Simulation summary

[r2SCAN] CoMnS2 (P-3m1): cohesive energy = 4.13 eV/atom
[r2SCAN] Ba5IrPb2 (Fmmm): density = 6.62 g/cm³, energy above competing phases = 35 meV/atom, cohesive energy = 3.42 eV/atom, states at Fermi level = 0.25 per eV per atom
[r2SCAN+rVV10 with independent particles and G0W0's gap, where absorption reaches 1 per μm] orthorhombic strontium stannate (Pnma), gap: G0W0, wavelength: 589, thickness: 500 (remark: by direct transitions alone, 0.52 eV above the indirect gap): photon energy at which absorption reaches 1 per μm = 4.72 eV
[r2SCAN] Cr2NiAs3 (R-3c): magnetic moment = 0.0 μB per atom
[r2SCAN] Sc2OsGa (Fm-3m): density = 8.39 g/cm³, energy above competing phases = -20 meV/atom, cohesive energy = 5.33 eV/atom, states at Fermi level = 0.48 per eV per atom
[r2SCAN] LiBaBe3F9 (R3): magnetic moment = 0.0 μB per atom
[r2SCAN] Fe2RhPd (P4/mmm): largest atomic moment = 3.38 μB, magnetisation = 1.69 T, size of the spin polarisation at Fermi level = 72 %, lead of parallel spins over the best other order = 21 meV per magnetic atom
[r2SCAN] copper cobaltite (CuCo2O4) (R3m): largest atomic moment = 2.38 μB, magnetisation = 0.00 T, size of the spin polarisation at Fermi level = 0.0 %, lead of parallel spins over the best other order = -26 meV per magnetic atom
[r2SCAN+U] molybdenum trifluoride (MoF3) (Pm-3m): density = 3.66 g/cm³, energy above competing phases = 28 meV/atom; vs observed: MoF3 (R-3c): density = 4.64 g/cm³
[DD-r2SCANH] P21/c clinopyroxene LiScSi2O6: computed band gap = 9.2 eV
[HSE06] LiGeN2 (Pna21): computed band gap = 0.9 eV
[r2SCAN+rVV10] Ca2MoCl6 (Pmm2): density = 2.87 g/cm³, energy above competing phases = 119 meV/atom, cohesive energy = 4.19 eV/atom
[r2SCAN+rVV10] orthorhombic perovskite barium hafnium sulfide: formation energy = -2.2 eV per atom
[r2SCAN+D4] As3SeS5I (P-1): computed least direct gap = 1.63 eV
[r2SCAN] Cs3Mo3Se4 (P63/m): share of Se p in the states at the Fermi level = 14 %
[r2SCAN+rVV10] EuCuSn (P63/mmc): volume = 24 Å³ per atom
[r2SCAN] RbHgF4 (Cmmm): formation energy = -1.9 eV per atom
[r2SCAN] Mn3Co5Al2 (I4/m): largest atomic moment = 2.89 μB, magnetisation = 1.24 T, size of the spin polarisation at Fermi level = 82 %, lead of parallel spins over the best other order = 34 meV per magnetic atom
[r2SCAN] HfTcP (P-62m): density = 11.26 g/cm³, energy above competing phases = -159 meV/atom, cohesive energy = 6.46 eV/atom, states at Fermi level = 0.50 per eV per atom
[G0W0 with spin-orbit coupling] ordered ZnTe0.2Se0.8 (I-4m2): computed band gap = 2.1 eV
[r2SCAN] RbCuCd(CN)4 (I-4m2): magnetic moment = 0.0 μB per atom
[r2SCAN+rVV10] Rb2GeTeO6 (P-31c): bulk modulus = 79 GPa
[r2SCAN] Na3TaTe4 (P-43m): volume = 54 Å³ per atom
[r2SCAN] HfV2H4 (I41/a): density = 8.33 g/cm³, energy above competing phases = 19 meV/atom, cohesive energy = 3.93 eV/atom, states at Fermi level = 0.44 per eV per atom
[r2SCAN+U] Cr2TiO5 (C2/c): volume = 10 Å³ per atom
[r2SCAN] Ca2Ni3Ru3B4 (P6/mmm): formation energy = -0.3 eV per atom
[r2SCAN] Al2CrSe4 (P42/mnm): largest atomic moment = 3.58 μB, magnetisation = 0.26 T, lead of parallel spins over the best other order = 3 meV per magnetic atom
[HSE06] K3Lu3Pt2S10 (Cm): computed band gap = 2.2 eV
[r2SCAN] Li2MnCl4 (C2/m): volume = 20 Å³ per atom
[r2SCAN] LaAu2Sb (P63/mmc): formation energy = -0.9 eV per atom
[PBE force theorem, Monte Carlo] Fe3Rh (P4/mmm), transition: Curie: Curie temperature by the force theorem = 1387 K
[diffusion Monte Carlo on cohesion (with LDA's fixed nodes, against r2SCAN)] Ca2Y2BeN4 (P4/nmm): correction by diffusion Monte Carlo to the cohesive energy = -0.06 eV per atom